{"compound": "Mn3MoO6", "space_group": "R-3", "method": "r2SCAN+U", "calculated minimum vertical gap between the valence and conduction bands [eV]": 1.02}
{"compound": "monoclinic MgCoPdO₃ (magnesium cobalt palladium oxide)", "space_group": "Cm", "method": "r2SCAN+U", "theoretical density [g/cm3]": 6.39, "energy relative to competing phases [meV atom⁻¹]": 136}